DFT results

[ωB97M-V//r2SCAN+rVV10] fluorinated (-111) facet of m-HfO2 carrying 18.3 F per square nanometre, reaction Hf* + 4 F* + 3 H2(g) → Hf vacancy + HfH3F(g) + 3 HF(g) at a top Hf atom (originally bonded to 6 F; already out on the surface, 6.3 Å from its lattice site), in a rebuilt form of the surface, 1.31 nm² cell (remark: r2SCAN+rVV10 missed its lab check on which materials etch; the surface has many rebuilt forms, and lower ones may exist; the surface is metastable, as it has a lower form): energy of the overall reaction per atom removed = 9.12 eV